With PBEsol on HSE06 geometries, we obtain for a calcium–chlorine defect pair (Ca<sub>Al</sub>–Cl<sub>O</sub>) in α-Al<sub>2</sub>O<sub>3</sub> (charge +1, spin 1/2, about C1 symmetry, nucleus: Al with 6 O at 1.78 to 2.22 Å, 2.22 Å from the atom with the most spin) a ²⁷Al nuclear quadrupole coupling constant (NQCC) of -7.65 MHz and a N↑ − N↓ in the atom's Voronoi cell of -0.002 electrons.